{"compound": "Mo₂N(001) slab (β phase, Mo/N termination) with Mo(NH₃)(CO)₂ adsorbed", "method": "rev-vdW-DF2", "remark": "the surface itself rearranges", "shortest adsorbate-to-substrate Mo–N bond distance [Å]": 1.93, "minimum Mo-Mo bond length between adsorbate and surface [Å]": 2.50, "shortest adsorbate-to-substrate C–Mo bond distance [Å]": 2.08, "shortest adsorbate-to-substrate O–Mo bond distance [Å]": 2.20, "r(Mo–C) within the adsorbate [Å]": 2.04, "r(C–O) within the adsorbate [Å]": 1.34}